Simulation summary

r2SCAN + SOC run on Au2Be (I4/mmm), geometry optimized at the r²SCAN level finished: mean Fermi velocity = 12.6 ×10⁵ m/s
r²SCAN run on LiRh2Si2 (P4/mbm), geometry optimized at the r²SCAN level finished: mean Fermi velocity = 7.08 ×10⁵ m/s
HSE06 run on V-phase AlSc2Si2, geometry optimized at the r²SCAN level finished: mean Fermi velocity = 5.86 ×10⁵ m/s
r2SCAN + SOC run on GeNiPt2 (Fmmm), relaxed using the r2SCAN functional, a the shortest axis and c the longest finished: mean Fermi velocity = 2.46 ×10⁵ m/s
HSE06 run on LuPd2Si2 (I4/mmm), geometry optimized at the r²SCAN level finished: mean Fermi velocity = 8.15 ×10⁵ m/s
LAK run on Cd3Sc (P63/mmc), geometry optimized at the r²SCAN level finished: mean Fermi velocity = 5.92 ×10⁵ m/s
LAK run on HfNiP (Pnma), at the r2SCAN equilibrium geometry, lattice constants ordered b < a < c finished: mean Fermi velocity = 3.18 ×10⁵ m/s
r²SCAN run on Be3Nb (R-3m), geometry optimized at the r²SCAN level finished: mean Fermi velocity = 4.25 ×10⁵ m/s
r²SCAN run on IrPSr (P213), geometry optimized at the r²SCAN level finished: mean Fermi velocity = 5.14 ×10⁵ m/s
r²SCAN run on C15b Cu5Zr, geometry optimized at the r²SCAN level finished: mean Fermi velocity = 3.93 ×10⁵ m/s
r2SCAN + SOC run on anti-CdI2-type CTa2, geometry optimized at the r²SCAN level finished: mean Fermi velocity = 5.56 ×10⁵ m/s
r2SCAN + SOC run on BaIn (Cmcm), r2SCAN-optimized geometry with lattice parameters c < a < b finished: mean Fermi velocity = 4.97 ×10⁵ m/s